Computed values

Calculations on the Langmuir–Hinshelwood step Zn(C2H5)2F* + RhF5* → Rh(C2H5)F5* + Zn(C2H5)F* on Rh(111) with harmonic transition-state theory on r2SCAN+rVV10//rev-vdW-DF2 (remark: the same calculation in rev-vdW-DF2 missed its lab check on barriers; the energy of spin polarization is rev-vdW-DF2's; only an estimate, as no saddle converged; the slab's lower magnetic state isn't used; a reactant or product has no intact minimum; further bonds break past the saddle) yield a log10 of the reverse reaction rate per site in s⁻¹ at unit coverages and 300 °C of 10.5.
Calculations on the reaction CO2* → CO* + O* on Si-terminated tetragonal MoSi2(112) precovered with 9.7 CO per nm² (1.24 nm² cell) with harmonic transition-state theory on rev-vdW-DF2 (remark: this method missed its lab check on clean surfaces' barriers; the surface itself rearranges; the layer rearranges into a lower form than its reference; an adsorbed state may be short-lived; the layer has a lower arrangement that the search missed; the layer rearranges into a higher form than its reference, and a lower one may exist; may include a further rebuilding of the surface; the products may have a lower form, or attract; may be too fast, as any rise to the separated fragments isn't counted) yield a log10 of the reverse reaction rate per site in s⁻¹ at unit coverages and 300 °C of 13.1.
Calculations on the reaction CH3CH2I* → CH2CH2I* + H* on Mo(110) precovered with 5.3 Br per nm² (1.12 nm² cell) with harmonic transition-state theory on optB88-vdW//rev-vdW-DF2 (remark: the same calculation in rev-vdW-DF2 missed its lab check on clean surfaces' barriers; the layer rearranges into a higher form than its reference, and a lower one may exist; an adsorbed state may be short-lived; the saddle is mainly another motion than the bond's breaking; further bonds break past the saddle) yield a log10 of the reverse reaction rate per site in s⁻¹ at unit coverages and 300 °C of 12.9.
Calculations on the reaction Si2H6* + I* → SiH3SiH2* + HI* on Si-terminated Mo3Si(110) precovered with 5.9 I per nm² (1.35 nm² cell) with harmonic transition-state theory on RPBE//rev-vdW-DF2 (remark: the barrier may be too high, as the path starts above the reactants' lowest state; the layer rearranges into a higher form than its reference, and a lower one may exist) yield a log10 of the reverse reaction rate per site in s⁻¹ at unit coverages and 300 °C of -3.7.
Calculations on Al(CH3)2ClI* → Al(CH3)2I* + Cl* on θ-CuAl2(101) (Al/Cu-terminated) with harmonic transition-state theory on rev-vdW-DF2 (remark: this method missed its lab check on barriers; an adsorbate has partly split) yield a log10 of the reverse reaction rate per site in s⁻¹ at unit coverages and 300 °C of 8.0.
With harmonic transition-state theory on rev-vdW-DF2, we obtain for Si2H6* → SiH3SiH2* + H* on Ru(10-15) with 2.4 nm⁻² of preadsorbed N,N'-dimethylacetamidinate (1.69 nm² cell, Me-amd: N,N'-dimethylacetamidinate) (remark: this method missed its lab check on clean surfaces' barriers; an adsorbate has partly split; an adsorbed state may be short-lived) a log10 of the reverse reaction rate per site in s⁻¹ at unit coverages and 300 °C of 8.4.
With harmonic transition-state theory on optB88-vdW//rev-vdW-DF2, we obtain for Al(CH3)3* dissociation to Al(CH3)2* and CH3* on the Al-terminated RuAl(100) surface at a precoverage of 22.3 Ru nm⁻² (1.07 nm² cell) (remark: the same calculation in rev-vdW-DF2 missed its lab check on clean surfaces' barriers; the program warned about an electronic state; an adsorbed state may be short-lived; the surface itself rearranges; the layer rearranges into a lower form than its reference; the layer has a lower arrangement that the search missed; the layer is metastable; no saddle was found on the path) a log10 of the reverse reaction rate per site in s⁻¹ at unit coverages and 300 °C of 8.2.
With harmonic transition-state theory on r2SCAN+rVV10//rev-vdW-DF2, we obtain for the reaction ScCp3* + H* → ScCp2* + CpH* on Sc/Si-terminated ScSi(010) (axes c < a < b) (remark: the same calculation in rev-vdW-DF2 missed its lab check on barriers; the barrier may be far too high, as the path may not begin at the reactant's lowest pose; only an estimate, as no saddle converged) a log10 of the reverse reaction rate per site in s⁻¹ at unit coverages and 300 °C of 4.8.